Within r2SCAN+rVV10//rev-vdW-DF2, the reaction Ru(tmm)(CO)3* + O* → Ru(tmm)(CO)2* + CO2* on Ru(0001) (tmm: trimethylenemethane) (remark: the same calculation in rev-vdW-DF2 missed its lab check; only an estimate, as no saddle converged) is found to have an E_TS − E_IS, with the reactants adsorbed separately as the initial state of 1.67 eV.